Calculated properties

GFN1-xTB (tight binding) predicts that Al3 As4 In4 P3 [R3m, #160] (6 GPa) has an atomic volume of 22.6 Å³/atom.